Within optB88-vdW, Rh₄Pt₃Ir [R3̄m] (under 3 GPa pressure) is found to have an average volume per atom of 15 Å³/atom.
ZrSnNa₂Se₄ [P2/m] was studied in SevenNet-l3i5 (machine-learned potential), where its average volume per atom equals 26 Å³/atom.
Sn₂SiC [P3m1] was studied in DFT-PBEsol, where its average volume per atom equals 19 Å³/atom.
Zn₄BeS₄Te [R3m] (-3.6% [112̄0] uniaxial strain) was studied in DFT-HSE06, where its average volume per atom equals 20 Å³/atom.
K4IBrCl2F4 [Amm2] (-4.5% biaxial strain in the (001) plane) was studied in DFT-PBEsol, where its average volume per atom equals 23 Å³/atom.
Ti4MoWC4 [Pm] (+0.75% biaxial strain in the (001) plane) was studied in PET-MAD-S 1.6 (machine-learned potential), where its average volume per atom equals 12 Å³/atom.
Zr₂CN₄ [P3̄m1] was studied in BEEF-vdW, where its average volume per atom equals 13 Å³/atom.
ScKO₂ [P4/nmm] was studied in LAK, where its average volume per atom equals 17 Å³/atom.